First-principles data

GW (G0W0@PBE) gives half-Heusler VCoGe a calculated band gap of 0.95 eV.

r²SCAN predicts that Au_Pt in SrCaPtAl (R3m, #160) (7.69% Au substitution) has a lattice constant a of 4.313 Å, a lattice constant c of 23.70 Å, a mean distance from the doped site to its 3 nearest neighbours of 2.561 Å and a change in volume per atom of 0.391 %.

PBEsol predicts that v_Pd (q = 0) in Mg₅Pd (P4/mmm, #123) (supercell of 24 atoms, under palladium-rich conditions) has a formation energy of 1.67 eV.

LDA gives Y₂TaNbSe₈ (C2, #5) a density of states within about 0.4 eV of the Fermi level of 0.113 states/eV per atom.